First-principles data

hydrated HF$_{2}$⁻ cleaving the Ge-Ge bond of Ge(OGeH$_{3}$)(GeH$_{3}$)$_{2}$-GeH$_{3}$, a cluster model of Ge under its native oxide (plus 3 explicit H2O, etchant conc. 1 M, proceeding associatively on a path other than the lowest found) was studied in LC-ωPBE-D3(BJ)/SMD//B3LYP-D4 (remark: this method missed its lab check; rough, as a constrained structure stands in for a saddle; ωB97M-V's barriers for Ge and SiGe are far above those from measured etch rates), where its effective activation Gibbs energy at 25 °C (maximum rise above the lowest preceding minimum, reactants included) equals 148.4 kJ mol⁻¹. Within r²SCAN-D4/SMD//B3LYP-D4, the aqueous Si-Si bond oxidation reaction Si(SiH$_{3}$)F$_{2}$-SiH$_{3}$ + H$_{2}$O$_{2}$ (cluster model of silicon) (4 extra explicit H2O, [etchant] = 1 M, multistep oxidation pathway) (remark: this method missed its lab check) is found to have an effective activation Gibbs energy at 25 °C (maximum rise above the lowest preceding minimum, reactants included) of 24.3 kJ mol⁻¹ and a log10 of the per-bond transition state theory rate in s⁻¹ at 25 °C in 1 M etchant of 8.5. Within ωB97M-V/C-PCM//B3LYP-D4, water attack on cluster-modeled ZrO$_{2}$ (Zr(OH)$_{3}$-OZr(OH)$_{3}$) with Zr-O bond rupture in aqueous solution (no additional explicit H2O molecules, 1 mol/L etchant, hydrolytic route) (remark: this method missed its lab check; the metal has fewer neighbors than in many solids, so may react far more easily than its film; the metal may hold too few waters; ωB97M-V's barriers on metals are below measured ones; forms with a further bridge, which can be much lower, were left out) is found to have an effective activation Gibbs energy at 25 °C (maximum rise above the lowest preceding minimum, reactants included) of 72.7 kJ mol⁻¹ and a common logarithm of the transition-state theory (TST) rate per bond per second in pure water at 25 °C of 0.1. Within LC-ωPBE-D3(BJ)/SMD//B3LYP-D4, the breaking of the Nb-O bond in a cluster model of Nb2O5, NbO(OH)2-ONbO(OH)2, on reaction with HF2⁻ in the aqueous phase (plus 3 explicit H2O, etchant conc. 1 M, route beginning with attachment of the incoming group to the metal) (remark: this method missed its lab check; rough, as its top isn't a saddle; the metal has fewer neighbors than in many solids, so may react far more easily than its film; the metal may hold too few waters; ωB97M-V's barriers on metals are below measured ones; forms with a further bridge, which can be much lower, were left out) is found to have an effective activation Gibbs energy at 25 °C (maximum rise above the lowest preceding minimum, reactants included) of 48.9 kJ mol⁻¹ and a log10 of the per-bond transition state theory rate in s⁻¹ at 25 °C in 1 M etchant of 4.2. Within ωB97M-V/C-PCM//B3LYP-D4, aqueous-phase scission of the silicon–oxygen bond in Si(OSiH$_{3}$)F$_{2}$-OSiH$_{3}$ (a molecular model for SiO$_{2}$) by the HF$_{2}$⁻ ion (4 extra explicit H2O, [etchant] = 1 M, associative pathway) (remark: this method missed its lab check; rough, as its top isn't a saddle) is found to have an effective activation Gibbs energy at 25 °C (maximum rise above the lowest preceding minimum, reactants included) of 33.6 kJ mol⁻¹ and a log10 of the per-bond transition state theory rate in s⁻¹ at 25 °C in 1 M etchant of 6.9. Within PBE0-D3(BJ)/SMD//B3LYP-D4, the aqueous cleavage of the Si-Si bond of Si(SiH3)(OH)2-SiH3 (a cluster model of silicon) by HF2⁻ (6 further explicit waters, etchant at 1 mol/L, associative path) (remark: this method missed its lab check) is found to have an effective activation Gibbs energy at 25 °C (maximum rise above the lowest preceding minimum, reactants included) of 56.5 kJ mol⁻¹ and a log10 of the per-bond transition state theory rate in s⁻¹ at 25 °C in 1 M etchant of 2.9. Within LC-ωPBE-D3(BJ)/SMD//B3LYP-D4, aqueous-phase scission of the aluminum–nitrogen bond in Al(OH)F(H$_{2}$O)-NHAl(OH)$_{2}$(H$_{2}$O) (a molecular model for AlN) by the HF$_{2}$⁻ ion (plus 3 explicit H2O, etchant conc. 1 M, route beginning with attachment of the incoming group to the metal) (remark: this method missed its lab check; rough, as its top isn't a saddle; the metal has fewer neighbors than in many solids, so may react far more easily than its film; the metal may hold too few waters; ωB97M-V's barriers on metals are below measured ones; forms with a further bridge, which can be much lower, were left out) is found to have an effective activation Gibbs energy at 25 °C (maximum rise above the lowest preceding minimum, reactants included) of 45.0 kJ mol⁻¹ and a log10 of the per-bond transition state theory rate in s⁻¹ at 25 °C in 1 M etchant of 4.9. the aqueous cleavage of the Nb-N bond of NbO(OH)2-NHNbO(OH)2 (a cluster model of the oxidised surface of a nitride of Nb) by HCl (3 further explicit waters, etchant at 1 mol/L, its parts already together, a path on which the metal first binds the new group) was studied in PBE0-D3(BJ)/SMD//B3LYP-D4 (remark: this method missed its lab check; the metal has fewer neighbors than in many solids, so may react far more easily than its film; the metal may hold too few waters; ωB97M-V's barriers on metals are below measured ones; forms with a further bridge, which can be much lower, were left out), where its effective activation Gibbs energy at 25 °C (maximum rise above the lowest preceding minimum, reactants included) equals 31.4 kJ mol⁻¹ and its per-bond log10 TST rate (rate in s⁻¹) for 1 M preassociated etchant at T = 25 °C equals 7.3. Within PBE0-D3(BJ)/SMD//B3LYP-D4, the aqueous cleavage of the Si-N bond of Si(OH)3-NHSi(OH)3 (a cluster model of silicon nitride) by HF with HCl (3 further explicit waters, etchant at 1 mol/L, its parts already together, associative path) (remark: this method missed its lab check; ωB97M-V's Si-N barriers are far below those from measured etch rates) is found to have an effective activation Gibbs energy at 25 °C (maximum rise above the lowest preceding minimum, reactants included) of 16.6 kJ mol⁻¹ and a per-bond log10 TST rate (rate in s⁻¹) for 1 M preassociated etchant at T = 25 °C of 9.9. the aqueous cleavage of the Si-N bond of Si(OH)2F-NHSiH3 (a cluster model of silicon nitride) by HF with H3PO4 (3 further explicit waters, etchant at 1 mol/L, its parts already together, an alternative to the lowest path found, associative path) was studied in LC-ωPBE-D3(BJ)/SMD//B3LYP-D4 (remark: this method missed its lab check; ωB97M-V's Si-N barriers are far below those from measured etch rates), where its effective activation Gibbs energy at 25 °C (maximum rise above the lowest preceding minimum, reactants included) equals 55.0 kJ mol⁻¹. Within ωB97M-V/SMD//B3LYP-D4, the aqueous oxidation of the Si-Ge bond of Si(OH)3-GeH3 (a cluster model of SiGe) by peracetic acid with HF (3 further explicit waters, etchant at 1 mol/L, its parts already together, multistep oxidation) (remark: this method missed its lab check; ωB97M-V's barriers for Ge and SiGe are far above those from measured etch rates) is found to have an effective activation Gibbs energy at 25 °C (maximum rise above the lowest preceding minimum, reactants included) of 85.5 kJ mol⁻¹ and a per-bond log10 TST rate (rate in s⁻¹) for 1 M preassociated etchant at T = 25 °C of -2.2. Within PBE0-D3(BJ)/SMD//B3LYP-D4, the aqueous cleavage of the Si-Si bond of SiF-Si at a corner of a ten-atom cage cut from silicon and capped with H, as on a (111) face (a cluster model of silicon) by HF with H3O⁺ (3 extra explicit H2O, [preassociated etchant] = 1 M, associative mechanism) (remark: this method missed its lab check) is found to have an effective activation Gibbs energy at 25 °C (maximum rise above the lowest preceding minimum, reactants included) of 131.1 kJ mol⁻¹ and a per-bond log10 TST rate (rate in s⁻¹) for 1 M preassociated etchant at T = 25 °C of -10.2. Within LC-ωPBE-D3(BJ)/SMD//B3LYP-D4, the aqueous reaction Si(OH)$_{3}$-OH + HF (Si-O bond cleavage) (6 extra explicit H2O, [etchant] = 1 M, associative pathway) (remark: this method missed its lab check) is found to have an effective activation Gibbs energy at 25 °C (maximum rise above the lowest preceding minimum, reactants included) of 62.5 kJ mol⁻¹ and a log10 of the per-bond transition state theory rate in s⁻¹ at 25 °C in 1 M etchant of 1.8. Within PBE0-D3(BJ)/SMD//B3LYP-D4, the aqueous cleavage of the Si-Si bond of Si(OH)3-SiH2CH3 (a cluster model of carbon-doped silicon) by F⁻ (3 further explicit waters, etchant at 1 mol/L, an alternative to the lowest path found, associative path) (remark: this method missed its lab check) is found to have an effective activation Gibbs energy at 25 °C (maximum rise above the lowest preceding minimum, reactants included) of 80.5 kJ mol⁻¹. Within r²SCAN-D4/SMD//B3LYP-D4, the aqueous oxidation of the Si-Sb bond of SiH2(OH)-SbH2 (a cluster model of antimony-doped silicon) by peracetic acid with HF (concerted oxidation pathway, 3 extra explicit waters, 1 mol L⁻¹ pre-associated etchant) (remark: this method missed its lab check) is found to have an effective activation Gibbs energy at 25 °C (maximum rise above the lowest preceding minimum, reactants included) of 57.4 kJ mol⁻¹ and a per-bond log10 TST rate (rate in s⁻¹) for 1 M preassociated etchant at T = 25 °C of 2.7. the aqueous Si-Si bond oxidation reaction SiF$_{3}$-SiH$_{2}$SiH$_{3}$ + H$_{2}$O$_{2}$ (cluster model of silicon) (3 extra explicit H2O, [etchant] = 1 M, multistep oxidation pathway) was studied in DLPNO-CCSD(T)/CBS//B3LYP-D4 plus ωB97M-V/SMD solvation (remark: this method missed its lab check), where its effective activation Gibbs energy at 25 °C (maximum rise above the lowest preceding minimum, reactants included) equals 61.0 kJ mol⁻¹ and its log10 of the per-bond transition state theory rate in s⁻¹ at 25 °C in 1 M etchant equals 2.1. Within ωB97M-V/C-PCM//B3LYP-D4, the Ga-N bond cleavage of GaF$_{2}$(H$_{2}$O)-NHGa(OH)$_{2}$(H$_{2}$O) by aqueous H$_{2}$O$_{2}$ on a path conserving the O-O bond of H$_{2}$O$_{2}$, with GaF$_{2}$(H$_{2}$O)-NHGa(OH)$_{2}$(H$_{2}$O) a cluster model of GaN (plus 3 explicit H2O, etchant conc. 1 M, route beginning with attachment of the incoming group to the metal) (remark: this method missed its lab check; the metal has fewer neighbors than in many solids, so may react far more easily than its film; the metal may hold too few waters; ωB97M-V's barriers on metals are below measured ones; forms with a further bridge, which can be much lower, were left out) is found to have an effective activation Gibbs energy at 25 °C (maximum rise above the lowest preceding minimum, reactants included) of 73.5 kJ mol⁻¹ and a log10 of the per-bond transition state theory rate in s⁻¹ at 25 °C in 1 M etchant of -0.1. water attack on cluster-modeled SiO$_{2}$ (SiF$_{3}$-OSiH$_{3}$) with Si-O bond rupture in aqueous solution (no further explicit waters, etchant at 1 mol/L, associative path) was studied in DLPNO-CCSD(T)/CBS//B3LYP-D4 plus ωB97M-V/SMD solvation (remark: this method missed its lab check), where its effective activation Gibbs energy at 25 °C (maximum rise above the lowest preceding minimum, reactants included) equals 124.2 kJ mol⁻¹ and its common logarithm of the transition-state theory (TST) rate per bond per second in pure water at 25 °C equals -9.0. Within ωB97M-V/SMD//B3LYP-D4, the aqueous cleavage of the Si-N bond of Si(NHSiH3)F2-NHSiH3 (a cluster model of silicon nitride) by F⁻ with NH4⁺ (3 further explicit waters, etchant at 1 mol/L, its parts already together, associative path) (remark: this method missed its lab check; a lower path may exist; ωB97M-V's Si-N barriers are far below those from measured etch rates) is found to have an effective activation Gibbs energy at 25 °C (maximum rise above the lowest preceding minimum, reactants included) of 52.1 kJ mol⁻¹ and a per-bond log10 TST rate (rate in s⁻¹) for 1 M preassociated etchant at T = 25 °C of 3.7. Within r²SCAN-D4/SMD//B3LYP-D4, water-induced Si–O bond rupture facilitated by aqueous H$_{3}$PO$_{4}$ in the organosilicate low-k model compound Si(CH$_{3}$)$_{3}$-OH (3 added explicit waters, c(etchant) = 1 mol/L, direct no-adduct path instead of the lowest path located) (remark: this method missed its lab check) is found to have an effective activation Gibbs energy at 25 °C (maximum rise above the lowest preceding minimum, reactants included) of 84.6 kJ mol⁻¹. the aqueous cleavage of the Si-H bond of Si(OH)$_{3}$-H by OH⁻ with N(CH$_{3}$)$_{4}$⁺ (1 M pre-complexed etchant, +3 explicit H2O, associative route, alternative to the lowest route found) was studied in LC-ωPBE-D3(BJ)/SMD//B3LYP-D4 (remark: this method missed its lab check), where its effective activation Gibbs energy at 25 °C (maximum rise above the lowest preceding minimum, reactants included) equals 58.1 kJ mol⁻¹. aqueous-phase scission of the zirconium–oxygen bond in Zr(OH)$_{2}$F-OZr(OH)$_{3}$ (a molecular model for ZrO$_{2}$) by the OH⁻ ion (3 additional explicit water molecules, 1 M etchant, hydrolysis) was studied in PBE0-D3(BJ)/SMD//B3LYP-D4 (remark: this method missed its lab check; the metal has fewer neighbors than in many solids, so may react far more easily than its film; the metal may hold too few waters; ωB97M-V's barriers on metals are below measured ones; forms with a further bridge, which can be much lower, were left out), where its effective activation Gibbs energy at 25 °C (maximum rise above the lowest preceding minimum, reactants included) equals 45.3 kJ mol⁻¹. Within ωB97M-V/SMD//B3LYP-D4, the aqueous-phase attack of the H$_{2}$F$_{3}$⁻ ion that cleaves the Si–N bond of Si(NH$_{2}$)(OH)$_{2}$-NH$_{2}$ (a cluster representing silicon nitride) (plus 3 explicit H2O, etchant conc. 1 M, proceeding associatively on a path other than the lowest found) (remark: this method missed its lab check; ωB97M-V's Si-N barriers are far below those from measured etch rates) is found to have an effective activation Gibbs energy at 25 °C (maximum rise above the lowest preceding minimum, reactants included) of 33.3 kJ mol⁻¹. Within PBE0-D3(BJ)/SMD//B3LYP-D4, the H$_{3}$PO$_{4}$-induced splitting of the Si–N bond in a water-solvated silicon nitride cluster (Si(NH$_{2}$)$_{3}$-NH$_{2}$) (plus 4 explicit H2O, etchant conc. 1 M, proceeding associatively on a path other than the lowest found) (remark: this method missed its lab check; rough, as a constrained structure stands in for a saddle; ωB97M-V's Si-N barriers are far below those from measured etch rates) is found to have an effective activation Gibbs energy at 25 °C (maximum rise above the lowest preceding minimum, reactants included) of 52.6 kJ mol⁻¹.